DFT results

With r2SCAN-L, we obtain for Hf2Pd3Au4 (space group C2/m) (remark: doubtful: it includes the strain energy of another functional's geometry) a formation energy of -0.6 eV/atom.
With hybrid DFT (HSE06), we obtain for PdSi2 (space group C2/m) a computed band gap of 0.0 eV.
Calculations on RbRuO3 (space group R-3m) with DFT (LDA) yield a density of states within about 0.2 eV of the Fermi level of 0.472 states/eV per atom.
Calculations on Ga2Al2NP3 (space group Cm) with hybrid DFT (HSE06) yield a computed band gap of 1.0 eV.
With DFT-PBEsol, we obtain for InGa5P2As4 (space group Pm) (+2.4% biaxial strain in the (001) plane, other dimensions held) an energy relative to the unstrained cell of 13.43 meV/atom and a mean in-plane stress, positive in tension of 3.733 GPa.
With SevenNet-0 (machine-learned potential), we obtain for Ba3LaZn4 (space group P4/mmm) a formation energy of -0.2 eV/atom.
Calculations on TaW3 (space group Immm) (ε_biax = +3% in the (100) plane, all other strains zero) with LAK yield a density of states within about 0.2 eV of the Fermi level of 0.383 states/eV per atom and a mean Fermi velocity of 6.763 10⁵ m/s.
With SCAN+rVV10, we obtain for Bi (space group P63/mmc) a density of states within about 0.2 eV of the Fermi level of 0.586 states/eV per atom and a mean Fermi velocity of 12.87 10⁵ m/s.